Calculated properties

Task: estimate the r²SCAN-D4//ωB97X-D3(BJ) result for gaseous Nb(OMe)2⁺ (triplet, cation of: dimethoxoniobium) (remark: the singlet is spin-contaminated, so the true gap is probably about twice this).
Answer: electronic energy difference (singlet minus triplet) 0.07 eV

Q: What does r²SCAN-D4//ωB97X-D3(BJ) give for gaseous OsMe3⁺ (triplet, cation of: trimethylosmium) (remark: the singlet is spin-contaminated, so the true gap is probably about twice this)?
A: The electronic energy difference (singlet minus triplet) is 0.31 eV.

Task: estimate the PBE0-D3(BJ)//ωB97X-D3(BJ) result for gaseous SnCl⁻ (triplet, anion of: tin monochloride) (remark: the singlet is spin-contaminated, so the true gap is probably about twice this).
Answer: electronic energy difference (singlet minus triplet) 0.23 eV

Q: What does ωB97M-V//ωB97X-D3(BJ) give for gaseous WFCl3 (name: trichlorofluorotungsten) (remark: the singlet is spin-contaminated, so the true gap is probably about twice this)?
A: The electronic energy difference (singlet minus triplet) is 0.31 eV.

Q: What does PBE0-D3(BJ)//ωB97X-D3(BJ) give for gaseous RhI4⁺ (triplet, rearranged, cation of: rhodium tetraiodide) (remark: the singlet is spin-contaminated, so the true gap is probably about twice this; a ground state's spin is unsure)?
A: The electronic energy difference (singlet minus triplet) is 0.03 eV.

Task: estimate the B2GP-PLYP-D3(BJ)//ωB97X-D3(BJ) result for gaseous W(CO)2 (name: dicarbonyltungsten) (remark: the singlet is spin-contaminated, so the true gap is probably about twice this).
Answer: electronic energy difference (singlet minus triplet) 0.31 eV

Q: What does ωB97M-V//ωB97X-D3(BJ) give for gaseous Ta(OEt) (name: ethoxotantalum) (remark: the singlet is spin-contaminated, so the true gap is probably about twice this)?
A: The electronic energy difference (singlet minus triplet) is 0.37 eV.

Task: estimate the PBE0-D3(BJ)//ωB97X-D3(BJ) result for gaseous Ir(CO)(N2)⁺ (triplet, cation of: carbonyl(dinitrogen)iridium) (remark: the singlet is spin-contaminated, so the true gap is probably about twice this).
Answer: electronic energy difference (singlet minus triplet) 0.23 eV

Task: estimate the r²SCAN-D4//ωB97X-D3(BJ) result for gaseous Ta(NH2)2⁻ (triplet, anion of: diamidotantalum) (remark: the singlet is spin-contaminated, so the true gap is probably about twice this).
Answer: electronic energy difference (singlet minus triplet) -0.01 eV

Q: What does ωB97M-V//ωB97X-D3(BJ) give for gaseous PbBr⁻ (triplet, anion of: lead monobromide) (remark: the singlet is spin-contaminated, so the true gap is probably about twice this)?
A: The electronic energy difference (singlet minus triplet) is 0.18 eV.

Q: What does r²SCAN-D4//ωB97X-D3(BJ) give for gaseous W(PF3)2 (name: bis(trifluorophosphine)tungsten) (remark: the singlet is spin-contaminated, so the true gap may differ much)?
A: The electronic energy difference (singlet minus triplet) is 0.14 eV.

Task: estimate the PBE0-D3(BJ)//ωB97X-D3(BJ) result for gaseous TiH3⁻ (triplet, anion of: titanium trihydride) (remark: the singlet is spin-contaminated, so the true gap is probably about twice this).
Answer: electronic energy difference (singlet minus triplet) 0.31 eV